Simulation summary

At the DD-RSH-CAM level, W on Sb's site in BiSbTe3 in P2/m (an ordered alloy) shows a distance from the W atom to its nearest neighbour, Te (charge 0) of 2.82 Å and a displacement of the W atom from the lattice site (charge 0) of 0.20 Å.